First-principles data

Within MACE-MPA-0 (machine-learned potential), a neutral In-on-Ga antisite (site 3 of 5) in InGa5N6 (space group Pm) (24-atom cell, from the pure elements) is found to have a ΔEf of 1.40 eV.

Within PBE, a neutral Y_In center (site 1 of 2) in Y3ScIn4Al4N12 (space group P3m1) (24-atom supercell, elemental reference states) (remark: doubtful: it includes the strain energy of another functional's geometry) is found to have a ΔEf of -3.89 eV.

Within r²SCAN, a neutral Ge interstitial in SnSi5Ge5C (space group Pm) (24-atom cell, from the pure elements) (remark: doubtful: it includes the strain energy of another functional's geometry) is found to have a ΔEf of 1.23 eV.

A neutral Va_Si center (site 3 of 3) in Ge3Si3N8 (space group Pm) (28-atom supercell, elemental reference states) was studied in SevenNet-0 (machine-learned potential) (remark: doubtful: the cell, or its vacuum, may be too small for this result), where its ΔEf equals 9.96 eV.

Within PET-OMat-S+D3(BJ) (machine-learned potential), a neutral Va_W center (site 1 of 2) in W2Mo2S5Se3 (space group P3m1) (36-atom supercell, elemental reference states) is found to have a ΔEf of 5.77 eV.

Within SevenNet-0+D3(BJ) (machine-learned potential), a neutral Sb_In center in InGaSb2 (space group P3m1) (36-atom supercell, elemental reference states) is found to have a ΔEf of 0.72 eV.

Within PBEsol, a neutral W_Mo center in WMoGeSi3 (space group Amm2) (36-atom supercell, elemental reference states) is found to have a ΔEf of 0.51 eV.

A neutral La_i center in hexagonal La2O3 (+2% biaxial (0001) strain, 30-atom supercell, O-rich conditions) was studied in SevenNet-0 (machine-learned potential), where its ΔEf equals 12.32 eV.

Within r²SCAN, a neutral Va_Al center (10-fold site) in RuCuAl4 (space group R-3m) (24-atom supercell, elemental reference states) is found to have a ΔEf of 2.60 eV.

Within PET-OMAD-S (machine-learned potential), a neutral Va_As center in WC-type TaAs (36-atom supercell, As-rich conditions) is found to have a ΔEf of 3.96 eV.

Within LDA, a neutral Va_Pd center (12-fold site) in Pt3Pd2Ni3Si4 (space group Pm) (24-atom supercell, elemental reference states) (remark: doubtful: it includes the strain energy of another functional's geometry) is found to have a ΔEf of 2.08 eV.

Within PBE, a neutral Te vacancy in RbFeTe2 (space group C2/c) (32-atom cell, from the pure elements) is found to have a ΔEf of 1.53 eV.